compound	case	theory	remark	log10 uptake-rate ratio, Cu(110) over HfO2, at 150 °C (lower bound)	log10 uptake-rate ratio, Cu(110) over HfO2, at 250 °C (lower bound)	upper limit of log10 of the uptake rate on Cu(110) over that on HfO2 at 150 °C	upper limit of log10 of the uptake rate on Cu(110) over that on HfO2 at 250 °C
Cu(110) (clean) vs. a-HfO2 (6.7 OH nm⁻²)	initial uptake of tetrakis(dimethylamido)hafnium after the inhibitor butanethiol (100 Pa; a layer with a one-molecule gap in each cell wherever it stays), precursor at 10 Pa	transition-state theory on rev-vdW-DF2//r2SCAN+rVV10 (no better than guessing on published processes)	this method missed its lab check on sticking probabilities; first steps on ideal surfaces, not a film's selectivity; one patch of a glass that a learned potential made; the limits are for a further step that takes 1 s or no time; this approach missed its lab check on selectivity; uptake on Cu(110) is rough; uptake on HfO2 is rough	-28.1	-24.5	-27.0	-21.8